Within PBE0-D3(BJ)//ωB97X-D3(BJ), the gas-phase reaction Mo(N(CH3)2)4 + SiH3NHSiH3 → Mo(N(SiH3)2)(N(CH3)2)3 + HN(CH3)2 (second reactant: a molecular model of an imide bridge; surface modeled: silicon nitride) (remark: not checked against measurements) is found to have an activation enthalpy at 298 K (from separated reactants, singlet path) of 32.2 kJ/mol.
the gas-phase reaction HCl + Si(OH)(OSiH3)3 → H2O + SiCl(OSiH3)3 (second reactant: a molecular model of a lone silanol; surface modeled: silica) was studied in ωB97M-V//ωB97X-D3(BJ) (remark: not checked against measurements), where its activation enthalpy at 298 K (from separated reactants, singlet path) equals 76.8 kJ/mol.
Within ωB97M-V//ωB97X-D3(BJ), the gas-phase oxidative addition Ru(C2H5)Cp(CO) + NH3 → RuH(C2H5)(NH2)Cp(CO) (remark: this method missed its lab check on activation energies) is found to have an activation enthalpy at 298 K (from separated reactants, singlet path) of 103.0 kJ/mol.
the gas-phase reaction TaI5 + HF → TaFI4 + HI was studied in ωB97M(2)//PBE0-D3(BJ) (remark: not checked against measurements; the barrier from the reactants' complex may be much higher), where its activation enthalpy at 298 K (one step, from separated reactants) equals 11.8 kJ/mol.